First-principles data

We ran MVS on the (100) surface of Sc2ZrO (Cmmm) (7.2 Å film) and found that its work function Φ is 3.7 eV. We ran r2SCAN on the (110) surface of La2YNi (Pnma) (8.6 Å film) and found that its work function Φ is 2.9 eV. We ran r2SCAN on the (110) surface of AlNiLaMg (Cmc2₁) (4.0 Å thick) and found that its work function Φ is 3.4 eV. When a (001) film of TaPt2 (about 8 Å thick ({11-20} on the underlying hexagonal axes), with Nb for the outermost Ta) is calculated with PBEsol, the work function Φ is 4.2 eV. We ran rSCAN on the (001) surface of NaCl-type gallium phosphide (12.7 Å thick) and found that its work function Φ is 5.0 eV. In the lab, GaP (F-43m) shows a work function of 4.8 eV. When the (11-20) surface of Sc2BiTe (R-3m) (6.2 Å film) is calculated with r2SCAN, the work function Φ is 3.7 eV. We ran HSE06 on the (101) surface of Sn₂Nb (I4/mcm) (8.6 Å thick) and found that its work function Φ is 4.3 eV. When a neutral missing antimony atom (VSb) in a sheet of Al₃GaN₃Sb (32 atoms per supercell) is calculated with HISS (remark: doubtful), the work function Φ is 4.5 eV. When the (101̄0) surface of In₃Cu₂Au₃Pd (P6̄2m) (6.6 Å thick) is calculated with BLYP, the work function Φ is 4.3 eV. When the (100) surface of FrVTe2 (C2/c) (11.3 Å film) is calculated with HSE06, the work function Φ is 4.4 eV. When a (110)-oriented film of Co₂Fe₃Mn₂ (about 11 Å thick, orientation given in the ordered crystal's axes, with nickel in place of the outermost cobalt) is calculated with PBEsol, the work function Φ is 4.7 eV. When the (112̄0) surface of In₂ZnLa₃ (P3̄m1) (8.1 Å thick) is calculated with N12, the work function Φ is 2.9 eV.